First-principles data

anisotropic Eliashberg theory in r2SCAN gives Zr₃Nb₄Zn₂ in I4/mmm (spin-orbit: if heavy) a superconducting transition temperature from anisotropic Eliashberg theory in r2SCAN, including any correction for spin-orbit coupling of 8.5 K.

anisotropic Eliashberg theory in r2SCAN gives ScMgRuH₆ in F4̄3m (spin-orbit: if heavy) a superconducting transition temperature from anisotropic Eliashberg theory in r2SCAN, including any correction for spin-orbit coupling of 35.8 K.